{"compound": "lanthanum yttrium rhodium oxide La2YRhO6", "space_group": "P21/c", "system": "substitutional N impurity at the O site (N_O), site 4e, (x, y, z) = (0.37, 0.21, 0.06), μ limit with the lowest defect E_form", "method": "r2SCAN with HSE06 band edges", "formation energy with the Fermi level at midgap [eV]": 3.13}
{"compound": "ordered CdTe0.75Se0.25", "space_group": "Pmm2", "system": "Se vacancy (V_Se), growth conditions most conducive to defect formation", "method": "r2SCAN+rVV10 with HSE06 band edges", "remark": "further charges may be stable", "formation energy with the Fermi level at midgap [eV]": 1.39}
{"compound": "ordered Ba0.75Sr0.25O", "space_group": "Cmmm", "system": "Ba vacancy (V_Ba), 2a site (0, 0, 0), most favorable growth conditions for the defect", "method": "r2SCAN with HSE06 band edges", "remark": "further charges may be stable", "formation energy with the Fermi level at midgap [eV]": -0.30}
{"compound": "lanthanum arsenide LaAs2", "space_group": "Cc", "system": "substitutional S impurity at the As site (S_As), 4a site (0.2, 0.38, 0.1), most favorable growth conditions for the defect", "method": "r2SCAN with HSE06 band edges", "remark": "further charges may be stable", "formation energy with the Fermi level at midgap [eV]": 0.51}
{"compound": "Ca2Ti3O8", "space_group": "C2/m", "system": "Ca on Ti's site, site 4h at 0 0.27 0.5, in the growth that favours it most", "method": "r2SCAN with HSE06 band edges", "remark": "further charges may be stable", "formation energy with the Fermi level at midgap [eV]": 2.34}
{"compound": "HfP2S6", "space_group": "Fdd2", "system": "substitutional F impurity at the S site (F_S), 16b site (0.01, 0.27, 0.33), under growth conditions most favorable to the defect", "method": "r2SCAN+rVV10 with HSE06 band edges", "formation energy with the Fermi level at midgap [eV]": 1.26}
{"compound": "zinc beryllium selenide ZnBe2Se3", "space_group": "Cc", "system": "substitutional vanadium impurity at the Zn site, growth conditions most conducive to defect formation", "method": "r2SCAN with HSE06 band edges", "formation energy with the Fermi level at midgap [eV]": 1.40}
{"compound": "HgGa4P4Se", "space_group": "R3m", "system": "substitutional La impurity at the Hg site (La_Hg), growth conditions most conducive to defect formation", "method": "r2SCAN with HSE06 band edges", "formation energy with the Fermi level at midgap [eV]": 2.32}
{"compound": "cesium praseodymium sulfide CsPrS2", "space_group": "R-3m", "system": "substitutional Ba impurity at the Cs site (Ba_Cs), growth conditions most conducive to defect formation", "method": "r2SCAN+rVV10 with HSE06 band edges", "remark": "further charges may be stable", "formation energy with the Fermi level at midgap [eV]": -0.55}
{"compound": "KAgHfTe2Se", "space_group": "P21/m", "system": "Hf vacancy, in the growth that favours it most", "method": "r2SCAN+rVV10 with HSE06 band edges", "remark": "further charges may be stable", "formation energy with the Fermi level at midgap [eV]": 1.55}